DFT results

At the r2SCAN level, AlZn₃Y₂ in Cm, monoclinic shows a stiffness coefficient c11 of 135 GPa, a stiffness coefficient c12 of 37.9 GPa, a stiffness coefficient c13 of 36.4 GPa, a stiffness coefficient c22 of 156 GPa, a stiffness coefficient c23 of 44.2 GPa and a stiffness coefficient c33 of 140 GPa.